DFT results

- Li7NbO6 [R3, No. 146], holes: r2SCAN + spin-orbit coupling Seebeck coefficient at 900 K (doping 1e+18 per cm³) 855 μV/K, Seebeck coefficient at 900 K (doping 1e+19 per cm³) 656 μV/K, Seebeck coefficient at 900 K (doping 1e+20 per cm³) 459 μV/K, Seebeck coefficient at 900 K (doping 1e+21 per cm³) 268 μV/K
- bismuth zinc titanate [Cm, No. 8], holes: r2SCAN + spin-orbit coupling Seebeck coefficient at 900 K (doping 1e+18 per cm³) 655 μV/K, Seebeck coefficient at 900 K (doping 1e+19 per cm³) 458 μV/K, Seebeck coefficient at 900 K (doping 1e+20 per cm³) 260 μV/K, Seebeck coefficient at 900 K (doping 1e+21 per cm³) 81 μV/K
- TlNbOBr4 [C2, No. 5], conduction electrons: r2SCAN + spin-orbit coupling (remark: The undoped crystal's own electrons and holes change the coefficient by 10 μV/K or more up to 10¹⁸ per cm³ at 900 K, and the second set's often at heavier doping and lower temperature too. Those values hang on the gap, and on giving electrons and holes the same relaxation time. r2SCAN usually makes a gap too narrow. HSE06 gives these bands a gap of 1.71 eV) Seebeck coefficient at 900 K (doping 1e+18 per cm³) -663 μV/K, Seebeck coefficient at 900 K (doping 1e+19 per cm³) -482 μV/K, Seebeck coefficient at 900 K (doping 1e+20 per cm³) -285 μV/K, Seebeck coefficient at 900 K (doping 1e+21 per cm³) -95 μV/K
- YBi3V4O16 [C222, No. 21], holes: r2SCAN + spin-orbit coupling Seebeck coefficient at 900 K (doping 1e+18 per cm³) 743 μV/K, Seebeck coefficient at 900 K (doping 1e+19 per cm³) 545 μV/K, Seebeck coefficient at 900 K (doping 1e+20 per cm³) 347 μV/K, Seebeck coefficient at 900 K (doping 1e+21 per cm³) 149 μV/K
- orthorhombic yttrium trifluoride, holes: HSE06 + spin-orbit coupling (remark: The holes are so heavy that they may hop rather than move in bands, which the calculation assumes) Seebeck coefficient at 900 K (doping 1e+18 per cm³) 922 μV/K, Seebeck coefficient at 900 K (doping 1e+19 per cm³) 723 μV/K, Seebeck coefficient at 900 K (doping 1e+20 per cm³) 525 μV/K, Seebeck coefficient at 900 K (doping 1e+21 per cm³) 327 μV/K
- Cu2CdSnSe2S2 [C2, No. 5], holes: HSE06 + spin-orbit coupling Seebeck coefficient at 900 K (doping 1e+18 per cm³) 533 μV/K, Seebeck coefficient at 900 K (doping 1e+19 per cm³) 511 μV/K, Seebeck coefficient at 900 K (doping 1e+20 per cm³) 319 μV/K, Seebeck coefficient at 900 K (doping 1e+21 per cm³) 147 μV/K
- silicon monosulfide [Cmc2_1, No. 36], holes: HSE06 + spin-orbit coupling Seebeck coefficient at 900 K (doping 1e+18 per cm³) 394 μV/K, Seebeck coefficient at 900 K (doping 1e+19 per cm³) 397 μV/K, Seebeck coefficient at 900 K (doping 1e+20 per cm³) 210 μV/K, Seebeck coefficient at 900 K (doping 1e+21 per cm³) 69 μV/K
- cubic perovskite CsYbF3 [Pm-3m], holes: r2SCAN + spin-orbit coupling (remark: The undoped crystal's own electrons and holes change the coefficient by 10 μV/K or more up to 10²¹ per cm³ at 300 K, up to 10²¹ at 600 K and up to 10²¹ at 900 K, and the second set's often at heavier doping and lower temperature too. Those values, of which some even have their sign reversed, hang on the gap, and on giving electrons and holes the same relaxation time. r2SCAN can close a real gap. HSE06 gives these bands a gap of 1.18 eV; The holes are so heavy that they may hop rather than move in bands, which the calculation assumes) Seebeck coefficient at 900 K (doping 1e+18 per cm³) -41 μV/K, Seebeck coefficient at 900 K (doping 1e+19 per cm³) -42 μV/K, Seebeck coefficient at 900 K (doping 1e+20 per cm³) -42 μV/K, Seebeck coefficient at 900 K (doping 1e+21 per cm³) -45 μV/K
- rubidium germanium chloride [P2_1/m, No. 11], conduction electrons: HSE06 + spin-orbit coupling Seebeck coefficient at 900 K (doping 1e+18 per cm³) -798 μV/K, Seebeck coefficient at 900 K (doping 1e+19 per cm³) -600 μV/K, Seebeck coefficient at 900 K (doping 1e+20 per cm³) -403 μV/K, Seebeck coefficient at 900 K (doping 1e+21 per cm³) -217 μV/K
- Sr3TeSe2 [P-3m1, No. 164], conduction electrons: r2SCAN + spin-orbit coupling Seebeck coefficient at 900 K (doping 1e+18 per cm³) -632 μV/K, Seebeck coefficient at 900 K (doping 1e+19 per cm³) -434 μV/K, Seebeck coefficient at 900 K (doping 1e+20 per cm³) -241 μV/K, Seebeck coefficient at 900 K (doping 1e+21 per cm³) -82 μV/K
- cesium hexafluoroplatinate(IV) [P-3m1, No. 164], holes: HSE06 + spin-orbit coupling (remark: The holes are so heavy that they may hop rather than move in bands, which the calculation assumes) Seebeck coefficient at 900 K (doping 1e+18 per cm³) 810 μV/K, Seebeck coefficient at 900 K (doping 1e+19 per cm³) 612 μV/K, Seebeck coefficient at 900 K (doping 1e+20 per cm³) 414 μV/K, Seebeck coefficient at 900 K (doping 1e+21 per cm³) 209 μV/K
- RbCu3S2 [C2/m], holes: HSE06 + spin-orbit coupling Seebeck coefficient at 900 K (doping 1e+18 per cm³) 702 μV/K, Seebeck coefficient at 900 K (doping 1e+19 per cm³) 504 μV/K, Seebeck coefficient at 900 K (doping 1e+20 per cm³) 305 μV/K, Seebeck coefficient at 900 K (doping 1e+21 per cm³) 115 μV/K
- AgRhS2 [R-3m, No. 166], holes: r2SCAN + spin-orbit coupling (remark: The undoped crystal's own electrons and holes change the coefficient by 10 μV/K or more up to 10¹⁸ per cm³ at 600 K and up to 10¹⁹ at 900 K, and the second set's often at heavier doping and lower temperature too. Those values, of which some even have their sign reversed, hang on the gap, and on giving electrons and holes the same relaxation time. r2SCAN usually makes a gap too narrow. HSE06 gives these bands a gap of 1.64 eV) Seebeck coefficient at 900 K (doping 1e+18 per cm³) -244 μV/K, Seebeck coefficient at 900 K (doping 1e+19 per cm³) 489 μV/K, Seebeck coefficient at 900 K (doping 1e+20 per cm³) 433 μV/K, Seebeck coefficient at 900 K (doping 1e+21 per cm³) 240 μV/K
- Na2ZnV2O7 [P-421m], holes: HSE06 + spin-orbit coupling Seebeck coefficient at 900 K (doping 1e+18 per cm³) 800 μV/K, Seebeck coefficient at 900 K (doping 1e+19 per cm³) 602 μV/K, Seebeck coefficient at 900 K (doping 1e+20 per cm³) 403 μV/K, Seebeck coefficient at 900 K (doping 1e+21 per cm³) 208 μV/K
- platinum monosulfide [P4_2/m, No. 84], holes: r2SCAN + spin-orbit coupling (remark: The undoped crystal's own electrons and holes change the coefficient by 10 μV/K or more up to 10¹⁹ per cm³ at 600 K and up to 10²⁰ at 900 K, and the second set's often at heavier doping and lower temperature too. Those values, of which some even have their sign reversed, hang on the gap, and on giving electrons and holes the same relaxation time. r2SCAN usually makes a gap too narrow. HSE06 gives these bands a gap of 1.19 eV) Seebeck coefficient at 900 K (doping 1e+18 per cm³) -71 μV/K, Seebeck coefficient at 900 K (doping 1e+19 per cm³) -10 μV/K, Seebeck coefficient at 900 K (doping 1e+20 per cm³) 317 μV/K, Seebeck coefficient at 900 K (doping 1e+21 per cm³) 215 μV/K
- Cu4CdZnSn2S8 [P-42m], holes: HSE06 + spin-orbit coupling Seebeck coefficient at 900 K (doping 1e+18 per cm³) 716 μV/K, Seebeck coefficient at 900 K (doping 1e+19 per cm³) 531 μV/K, Seebeck coefficient at 900 K (doping 1e+20 per cm³) 334 μV/K, Seebeck coefficient at 900 K (doping 1e+21 per cm³) 151 μV/K
- MgInGaTe4 [I-4, No. 82], holes: r2SCAN + spin-orbit coupling Seebeck coefficient at 900 K (doping 1e+18 per cm³) 649 μV/K, Seebeck coefficient at 900 K (doping 1e+19 per cm³) 452 μV/K, Seebeck coefficient at 900 K (doping 1e+20 per cm³) 260 μV/K, Seebeck coefficient at 900 K (doping 1e+21 per cm³) 106 μV/K
- TiSnO4 [I-4m2, No. 119], conduction electrons: HSE06 + spin-orbit coupling Seebeck coefficient at 900 K (doping 1e+18 per cm³) -696 μV/K, Seebeck coefficient at 900 K (doping 1e+19 per cm³) -498 μV/K, Seebeck coefficient at 900 K (doping 1e+20 per cm³) -300 μV/K, Seebeck coefficient at 900 K (doping 1e+21 per cm³) -109 μV/K
- rock-salt CaS [Fm-3m], electrons: r2SCAN + spin-orbit coupling Seebeck coefficient at 900 K (doping 1e+18 per cm³) -646 μV/K, Seebeck coefficient at 900 K (doping 1e+19 per cm³) -448 μV/K, Seebeck coefficient at 900 K (doping 1e+20 per cm³) -254 μV/K, Seebeck coefficient at 900 K (doping 1e+21 per cm³) -94 μV/K
- La5GaSe8 [I-4, No. 82], conduction electrons: r2SCAN + spin-orbit coupling Seebeck coefficient at 900 K (doping 1e+18 per cm³) -664 μV/K, Seebeck coefficient at 900 K (doping 1e+19 per cm³) -470 μV/K, Seebeck coefficient at 900 K (doping 1e+20 per cm³) -283 μV/K, Seebeck coefficient at 900 K (doping 1e+21 per cm³) -148 μV/K
- LaYO2Se [P21/m], electrons: HSE06 + spin-orbit coupling Seebeck coefficient at 900 K (doping 1e+18 per cm³) -690 μV/K, Seebeck coefficient at 900 K (doping 1e+19 per cm³) -492 μV/K, Seebeck coefficient at 900 K (doping 1e+20 per cm³) -298 μV/K, Seebeck coefficient at 900 K (doping 1e+21 per cm³) -132 μV/K
- rubidium calcium tantalate [P4/mmm, No. 123], holes: r2SCAN + spin-orbit coupling Seebeck coefficient at 900 K (doping 1e+18 per cm³) 814 μV/K, Seebeck coefficient at 900 K (doping 1e+19 per cm³) 615 μV/K, Seebeck coefficient at 900 K (doping 1e+20 per cm³) 417 μV/K, Seebeck coefficient at 900 K (doping 1e+21 per cm³) 215 μV/K
- lithium hexafluorogermanate [P4_2/mnm, No. 136], holes: HSE06 + spin-orbit coupling Seebeck coefficient at 900 K (doping 1e+18 per cm³) 815 μV/K, Seebeck coefficient at 900 K (doping 1e+19 per cm³) 617 μV/K, Seebeck coefficient at 900 K (doping 1e+20 per cm³) 419 μV/K, Seebeck coefficient at 900 K (doping 1e+21 per cm³) 228 μV/K
- C10H10LiNO3 [C2, No. 5], holes: r2SCAN + spin-orbit coupling (remark: The holes are so heavy that they may hop rather than move in bands, which the calculation assumes) Seebeck coefficient at 900 K (doping 1e+18 per cm³) 750 μV/K, Seebeck coefficient at 900 K (doping 1e+19 per cm³) 552 μV/K, Seebeck coefficient at 900 K (doping 1e+20 per cm³) 353 μV/K, Seebeck coefficient at 900 K (doping 1e+21 per cm³) 152 μV/K
- KLiYF5 [P21/c], holes: HSE06 + spin-orbit coupling (remark: The holes are so heavy that they may hop rather than move in bands, which the calculation assumes) Seebeck coefficient at 900 K (doping 1e+18 per cm³) 861 μV/K, Seebeck coefficient at 900 K (doping 1e+19 per cm³) 663 μV/K, Seebeck coefficient at 900 K (doping 1e+20 per cm³) 464 μV/K, Seebeck coefficient at 900 K (doping 1e+21 per cm³) 265 μV/K
- BaSc2(SeO3)4 [P-1, No. 2], holes: HSE06 + spin-orbit coupling Seebeck coefficient at 900 K (doping 1e+18 per cm³) 747 μV/K, Seebeck coefficient at 900 K (doping 1e+19 per cm³) 549 μV/K, Seebeck coefficient at 900 K (doping 1e+20 per cm³) 351 μV/K, Seebeck coefficient at 900 K (doping 1e+21 per cm³) 156 μV/K
- BaPd(PO4)2 [C2/m], holes: HSE06 + spin-orbit coupling Seebeck coefficient at 900 K (doping 1e+18 per cm³) 780 μV/K, Seebeck coefficient at 900 K (doping 1e+19 per cm³) 581 μV/K, Seebeck coefficient at 900 K (doping 1e+20 per cm³) 382 μV/K, Seebeck coefficient at 900 K (doping 1e+21 per cm³) 181 μV/K
- AgSnSeF [P4/nmm], holes: r2SCAN + spin-orbit coupling (remark: The undoped crystal's own electrons and holes change the coefficient by 10 μV/K or more up to 10¹⁸ per cm³ at 900 K, and the second set's often at heavier doping and lower temperature too. Those values hang on the gap, and on giving electrons and holes the same relaxation time. r2SCAN usually makes a gap too narrow. HSE06 gives these bands a gap of 1.60 eV) Seebeck coefficient at 900 K (doping 1e+18 per cm³) 666 μV/K, Seebeck coefficient at 900 K (doping 1e+19 per cm³) 541 μV/K, Seebeck coefficient at 900 K (doping 1e+20 per cm³) 344 μV/K, Seebeck coefficient at 900 K (doping 1e+21 per cm³) 145 μV/K
- Na2SnTeO6 [P2_1/c, No. 14], holes: r2SCAN + spin-orbit coupling Seebeck coefficient at 900 K (doping 1e+18 per cm³) 865 μV/K, Seebeck coefficient at 900 K (doping 1e+19 per cm³) 667 μV/K, Seebeck coefficient at 900 K (doping 1e+20 per cm³) 468 μV/K, Seebeck coefficient at 900 K (doping 1e+21 per cm³) 270 μV/K
- CsAg3Se2 [C2/m, No. 12], holes: r2SCAN + spin-orbit coupling (remark: The undoped crystal's own electrons and holes change the coefficient by 10 μV/K or more up to 10¹⁸ per cm³ at 600 K and up to 10¹⁹ at 900 K, and the second set's often at heavier doping and lower temperature too. Those values, of which some even have their sign reversed, hang on the gap, and on giving electrons and holes the same relaxation time. r2SCAN usually makes a gap too narrow. HSE06 gives these bands a gap of 0.94 eV) Seebeck coefficient at 900 K (doping 1e+18 per cm³) -121 μV/K, Seebeck coefficient at 900 K (doping 1e+19 per cm³) 262 μV/K, Seebeck coefficient at 900 K (doping 1e+20 per cm³) 297 μV/K, Seebeck coefficient at 900 K (doping 1e+21 per cm³) 132 μV/K
- β-silicon nitride, holes: r2SCAN + spin-orbit coupling Seebeck coefficient at 900 K (doping 1e+18 per cm³) 726 μV/K, Seebeck coefficient at 900 K (doping 1e+19 per cm³) 528 μV/K, Seebeck coefficient at 900 K (doping 1e+20 per cm³) 332 μV/K, Seebeck coefficient at 900 K (doping 1e+21 per cm³) 160 μV/K
- BaAg2TiSe3S [P1], holes: r2SCAN + spin-orbit coupling (remark: The undoped crystal's own electrons and holes change the coefficient by 10 μV/K or more up to 10¹⁸ per cm³ at 900 K, and the second set's often at heavier doping and lower temperature too. Those values hang on the gap, and on giving electrons and holes the same relaxation time. r2SCAN usually makes a gap too narrow. HSE06 gives these bands a gap of 1.33 eV) Seebeck coefficient at 900 K (doping 1e+18 per cm³) 355 μV/K, Seebeck coefficient at 900 K (doping 1e+19 per cm³) 344 μV/K, Seebeck coefficient at 900 K (doping 1e+20 per cm³) 169 μV/K